Computed values

* a-InGaZnO$_{4}$ (cooling rate 270 K/ps), O atom (bonded to 1 In and 2 Ga; 3.43 Å from the defect) at an O vacancy (charge 0; the missing O was bonded to 1 In and 2 Ga; nearest metals Ga at 1.7 Å, In at 2.0 Å, Ga at 2.1 Å, Ga at 3.0 Å and Zn at 3.3 Å): DFT-r2SCAN (remark: such values missed their lab check; a learned potential made the glass) ¹⁷O quadrupole coupling constant (C_Q) 4.67 MHz, EFG asymmetry parameter η 0.29